DFT results

B3LYP-D4/C-PCM gives the first intermediate on the aqueous Si–N cleavage pathway for H₃PO₄-assisted water attack on the silicon nitride cluster Si(NH₂)₃-NH₂ (3 further explicit waters, etchant at 1 mol/L, associative path; at this point: adduct) a ∠(new ligand–central atom–leaving group) of 177 degrees.

B3LYP-D4/C-PCM gives the intermediate in the aqueous cleavage of the Ti-N bond of Ti(OOH)(OH)2-NHTi(OH)3 (a cluster model of titanium nitride in peroxide) by HF (3 further explicit waters, etchant at 1 mol/L, a path on which the metal first binds the new group; at this point: with the bond whole and a new group other than water on the metal) a ∠(new ligand–central atom–leaving group) of 90 degrees.